Calculated properties

The reaction [C6H4N3]* + Hf(NMe2)4 → NMe2* + [C6H4N3]Hf(NMe2)3 (Hf(NMe2)4 = tetrakis(dimethylamido)hafnium) at a full inhibitor layer of benzotriazole (bound by benzotriazole + OH* → C6H4N3* + H2O; 2.1 per nm²), less one molecule per cell, on amorphous SiO2 with 4.1 OH/nm² (1.45 nm² surface unit cell) was studied in r2SCAN+rVV10 (remark: not checked against measurements; an unconfirmed saddle; one patch of a glass that a learned potential made; the reference layer relaxed to a lower form; the slab has a lower form), where its transition-state energy (relative to the separated reactants) equals -0.70 eV and its activation barrier (from the adsorbed state) equals 0.26 eV.
The reaction [C2H6N]* + RuCp2 → C5H5* + [C2H6N]Ru(C5H5) (RuCp2 = bis(cyclopentadienyl)ruthenium) at a full inhibitor layer of bis(dimethylamino)dimethylsilane (bound by SiMe2(NMe2)2 → SiC4H12N* + C2H6N*; 1.1 per nm²) on bare TiN(100) surface (1.78 nm² surface unit cell) was studied in rev-vdW-DF2//r2SCAN+rVV10 (remark: not checked against measurements; a structure isn't fully relaxed; from a constrained structure, not a true saddle), where its transition-state energy (relative to the separated reactants) equals 3.11 eV.
The reaction WCl5 → WCl4* + Cl* on amorphous Al2O3 with 7.2 OH per nm² (1.11 nm² cell) was studied in ωB97M-V//r2SCAN+rVV10 (remark: r2SCAN+rVV10 missed its lab check on barriers; a higher saddle may lie on the way; an unconfirmed saddle; one patch of a glass that a learned potential made; other bonds change too; the slab has a lower form), where its transition-state energy (relative to the separated reactants) equals -1.94 eV.
Within rev-vdW-DF2//r2SCAN+rVV10, the reaction [C2H3O2]* + Mo(C6H6)2 → [C2H3O2]Mo(C6H6)* + C6H6 at a full inhibitor layer of acetic acid (bound by AcOH + NH2* → C2H3O2* + NH3; 4.3 per nm²), less one molecule per cell, on NH2/NH-terminated amorphous Si3N4 (4.3 NH2/nm², 4.3 NH/nm²) (1.16 nm² surface unit cell) (remark: not checked against measurements; a structure isn't fully relaxed; from a constrained structure, not a true saddle; its edge-sharing tetrahedra may be unusually reactive; one patch of a glass that a learned potential made; the slab has a lower form; the true top may be higher) is found to have a transition-state energy (relative to the separated reactants) of -0.01 eV.
The reaction Ru(acac)2(CO)2 → Ru(acac)2(CO)* + CO* (Ru(acac)2(CO)2 = bis(acetylacetonato)dicarbonylruthenium) at a full inhibitor layer of (dimethylamino)trimethylsilane (bound by SiMe3(NMe2) → SiC5H14N* + ½ H2; 1.9 per nm²), less one molecule per cell, on bare ruthenium(0001) (1.57 nm² surface unit cell) was studied in rev-vdW-DF2//r2SCAN+rVV10 (remark: not checked against measurements; from a constrained structure, not a true saddle; the inhibitors move aside, over an unknown barrier), where its transition-state energy (relative to the separated reactants) equals -2.34 eV and its shift of the transition-state energy by the inhibitor (inhibited less uninhibited surface, each at its best site) equals 0.66 eV.
Within r2SCAN+rVV10, the reaction Si-H + H2O → Si-OH + H2 of one molecule with one Si-H bond in hydrogenated amorphous silicon, with 10% H (modelled as H12Si108) (at one 1.49 Å bond picked as typical, with the attacked Si bonded to H at 1.49, H at 1.49, Si at 2.34 and Si at 2.36 Å, and the leaving H to 1 Si) (remark: barely checked against measurements; a learned potential made the glass; some cells of the glass have a lower form; probably about 0.2 eV too low, to judge by coupled cluster on molecules) is found to have a transition-state energy (relative to the free gas and the empty glass) of 1.46 eV.
The reaction Ru(tmm)(CO)3 → C7H5O3Ru* + H* (by C-H scission; Ru(tmm)(CO)3 = tricarbonyl(trimethylenemethane)ruthenium) at a full inhibitor layer of aniline (bound by aniline → C6H6N* + ½ H2; 2.6 per nm²) on bare Mo(110) (1.54 nm² cell) was studied in optB88-vdW//r2SCAN+rVV10 (remark: not checked against measurements; the inhibitors move aside, over an unknown barrier), where its transition-state energy (relative to the separated reactants) equals 2.18 eV, its activation barrier (from the adsorbed state) equals 2.79 eV, its shift of the transition-state energy by the inhibitor (inhibited less uninhibited surface, each at its best site) equals 6.47 eV and its reaction energy (from the separated reactants to the adsorbed products) equals 0.88 eV.
Within rev-vdW-DF2//r2SCAN+rVV10, the reaction [C2H5O]* + HfI4 → I* + [C2H5O]HfI3 at a full inhibitor layer of ethanol (bound by EtOH + OH* → C2H5O* + H2O; 5.9 per nm²) on amorphous HfO2 with 6.7 OH/nm² (1.19 nm² surface unit cell) (remark: not checked against measurements; from a constrained structure, not a true saddle; one patch of a glass that a learned potential made; the products lie above the transition state) is found to have a transition-state energy (relative to the separated reactants) of 0.09 eV.
The reaction Hf(NMe2)4 → Hf(NMe2)3* + NMe2* (Hf(NMe2)4 = tetrakis(dimethylamido)hafnium) at a full inhibitor layer of (diethylamino)trimethylsilane (bound by SiMe3(NEt2) → SiC7H18N* + ½ H2; 2.0 per nm²) on bare tungsten(110) (1.48 nm² surface unit cell) was studied in rev-vdW-DF2//r2SCAN+rVV10 (remark: not checked against measurements; an unconfirmed saddle; other bonds change too; the inhibitors move aside, over an unknown barrier), where its transition-state energy (relative to the separated reactants) equals 1.52 eV and its shift of the transition-state energy by the inhibitor (inhibited less uninhibited surface, each at its best site) equals 4.52 eV.
Within r2SCAN+rVV10, the reaction Si-C + HCl → Si-Cl + H-C of one molecule with one Si-C bond in hydrogenated amorphous SiCN with 39 atomic percent hydrogen (simulated as Si36N22C28H54) (2 typical bonds, averaged) (remark: barely checked against measurements; the glass is a bond-switching model; probably about 0.2 eV too low, to judge by coupled cluster on molecules; many such bonds gave no path; the molecule may have easier ways to react) is found to have a transition-state energy (relative to the free gas and the empty glass) of 1.92 eV and an activation barrier (from the molecule's lowest state beside the bond) of 2.22 eV.
Within rev-vdW-DF2 on r2SCAN+rVV10 geometries, the reaction Hf-O + HCl → Hf-Cl + H-O of one molecule with one Hf-O bond in a-HfSiO4 (one typical site: 2.11 Å bond, attacked Hf with 6 O neighbors, leaving O with 1 Si and 2 Hf neighbors, angles to the bond 92° and 135°) (remark: barely checked against measurements; a learned potential made the glass; probably about 0.2 eV too low, to judge by coupled cluster on molecules; the search is unsure in glasses with a metal; the attacked bond doesn't fully break) is found to have a transition-state energy (relative to the free gas and the empty glass) of 1.14 eV and an activation barrier (from the molecule's lowest state beside the bond) of 0.07 eV.
The reaction Ru(acac)2(CO)2 → Ru(acac)(CO)2* + acac* (Ru(acac)2(CO)2 = bis(acetylacetonato)dicarbonylruthenium) on amorphous Ta2O5 with 4.7 OH/nm² (1.27 nm² surface unit cell) was studied in optB88-vdW//r2SCAN+rVV10 (remark: r2SCAN+rVV10 missed its lab check on barriers; from a constrained structure, not a true saddle; one patch of a glass that a learned potential made; the slab has a lower form), where its transition-state energy (relative to the separated reactants) equals 0.14 eV.